Simulation summary

compound  case  method  remark  ¹⁷O quadrupolar coupling constant C_Q [MHz]
amorphous InGaZnO4 of low density (4.75 g/cm³)  O atom (bonded to 2 In and 2 Zn; 3.93 Å from the defect) at an O vacancy (charge 0; the missing O was bonded to 3 In; nearest metals In at 1.8 Å, In at 1.9 Å, In at 2.3 Å, Ga at 3.2 Å and Zn at 3.6 Å)  HSE06 on r2SCAN geometries  such values missed their lab check; a learned potential made the glass  2.40